Simulation summary

Compound & Symmetry & Theory & Remark & Result \\
\hline
La4CuMn3P3O4Te & P4/nmm, No. 129 & r2SCAN & - & maximum magnetic moment on an individual atom 3.75 Bohr magnetons; magnetisation μ0M 0.00 T; min(E_non-FM) − EFM -465 meV per magnetic atom \\
Li4IrO4 & I4/m, No. 87 & r2SCAN & - & maximum magnetic moment on an individual atom 1.26 Bohr magnetons; magnetisation μ0M 0.00 T; min(E_non-FM) − EFM -9 meV per magnetic atom \\
Na2Ni3Mn2Sn2O10 & P-1, No. 2 & PBE0 & - & maximum magnetic moment on an individual atom 4.27 Bohr magnetons; magnetisation μ0M 0.00 T; min(E_non-FM) − EFM -40 meV per magnetic atom \\
NbWCo4 & F-43m, No. 216 & r2SCAN & - & maximum magnetic moment on an individual atom 1.79 Bohr magnetons; magnetisation μ0M 1.15 T; magnitude of the spin polarization at the Fermi level 23 %; min(E_non-FM) − EFM 88.7 meV per magnetic atom \\
Mn2Au3Sb3 & P4/mmm, No. 123 & r²SCAN+rVV10 & - & maximum magnetic moment on an individual atom 4.11 Bohr magnetons; magnetisation μ0M 0.00 T; magnitude of the spin polarization at the Fermi level 0.00 %; min(E_non-FM) − EFM -26 meV per magnetic atom \\
Ti5CuSn2 & I4/mcm, No. 140 & PBEsol & the magnetic order is undecided & maximum magnetic moment on an individual atom 0.25 Bohr magnetons; magnetisation μ0M 0.00 T; magnitude of the spin polarization at the Fermi level 0.00 %; min(E_non-FM) − EFM -1 meV per magnetic atom \\
HfTiSe3 & R3m, No. 160 & r²SCAN+rVV10 & the magnetic order is undecided & maximum magnetic moment on an individual atom 0.88 Bohr magnetons; magnetisation μ0M 0.15 T; magnitude of the spin polarization at the Fermi level 57 %; min(E_non-FM) − EFM 1 meV per magnetic atom \\
ZnNiRuO4 & P4122 & r²SCAN+U & - & maximum magnetic moment on an individual atom 1.64 Bohr magnetons; magnetisation μ0M 0.00 T; min(E_non-FM) − EFM -38 meV per magnetic atom \\
Zr6MnRu3Al2O2 & R-3m & PBEsol & the magnetic order is undecided & maximum magnetic moment on an individual atom 1.51 Bohr magnetons; magnetisation μ0M 0.06 T; magnitude of the spin polarization at the Fermi level 19 %; min(E_non-FM) − EFM 0.0 meV per magnetic atom \\
CsMn4NCl6 & F-43m & r²SCAN+U+rVV10 & - & maximum magnetic moment on an individual atom 3.89 Bohr magnetons; magnetisation μ0M 0.00 T; min(E_non-FM) − EFM -133 meV per magnetic atom \\
SrCoMoN3 & P-1, No. 2 & r2SCAN & - & maximum magnetic moment on an individual atom 1.99 Bohr magnetons; magnetisation μ0M 0.00 T; min(E_non-FM) − EFM -100 meV per magnetic atom \\
Ti6MnSb & Pm-3, No. 200 & r2SCAN & - & maximum magnetic moment on an individual atom 3.60 Bohr magnetons; magnetisation μ0M 0.22 T; magnitude of the spin polarization at the Fermi level 13 %; min(E_non-FM) − EFM 33 meV per magnetic atom \\
NiTiB6N6F6 & P-3 & r²SCAN+rVV10 & - & maximum magnetic moment on an individual atom 1.71 Bohr magnetons; magnetisation μ0M 0.00 T; min(E_non-FM) − EFM -28 meV per magnetic atom \\
V2ZnSn2 & P4/nmm, No. 129 & r2SCAN & - & maximum magnetic moment on an individual atom 2.35 Bohr magnetons; magnetisation μ0M 0.00 T; magnitude of the spin polarization at the Fermi level 0.00 %; min(E_non-FM) − EFM -218 meV per magnetic atom \\
NiMnS2 & P6_3mc, No. 186 & r²SCAN+rVV10 & - & maximum magnetic moment on an individual atom 4.15 Bohr magnetons; magnetisation μ0M 0.57 T; min(E_non-FM) − EFM 51 meV per magnetic atom \\
CuHg3AlO5 & P1 & r²SCAN+rVV10 & - & maximum magnetic moment on an individual atom 0.60 Bohr magnetons; magnetisation μ0M 0.00 T; min(E_non-FM) − EFM -27 meV per magnetic atom \\
Ni2WO5 & P-1, No. 2 & r²SCAN+U & - & maximum magnetic moment on an individual atom 1.69 Bohr magnetons; magnetisation μ0M 0.00 T; min(E_non-FM) − EFM -6 meV per magnetic atom \\
Fe5Al6 & Immm, No. 71 & r2SCAN & - & maximum magnetic moment on an individual atom 2.47 Bohr magnetons; magnetisation μ0M 0.00 T; magnitude of the spin polarization at the Fermi level 0.00 %; min(E_non-FM) − EFM -17 meV per magnetic atom \\
BaMnSc2S5 & Cmcm & r2SCAN & - & maximum magnetic moment on an individual atom 4.26 Bohr magnetons; magnetisation μ0M 0.00 T; min(E_non-FM) − EFM -7 meV per magnetic atom \\
Cu4WSe5 & P-421m & r²SCAN+rVV10 & the magnetic order is undecided & maximum magnetic moment on an individual atom 0.19 Bohr magnetons; magnetisation μ0M 0.01 T; magnitude of the spin polarization at the Fermi level 33 %; min(E_non-FM) − EFM 0.0 meV per magnetic atom \\
RbN & P-62m, No. 189 & r2SCAN & - & maximum magnetic moment on an individual atom 0.34 Bohr magnetons; magnetisation μ0M 0.08 T; min(E_non-FM) − EFM -9 meV per magnetic atom \\
BaRuI6 & P-31m & r2SCAN & the magnetic order is undecided & maximum magnetic moment on an individual atom 1.47 Bohr magnetons; magnetisation μ0M 0.06 T; min(E_non-FM) − EFM 0.0 meV per magnetic atom \\
ZrNb2O5 & R-3, No. 148 & r2SCAN & the magnetic order is undecided & maximum magnetic moment on an individual atom 0.09 Bohr magnetons \\
SmNi3Al4O12 & Im-3 & r2SCAN & 4f moments left out & maximum magnetic moment on an individual atom 0.85 Bohr magnetons; magnetisation μ0M 0.19 T; min(E_non-FM) − EFM 1 meV per magnetic atom \\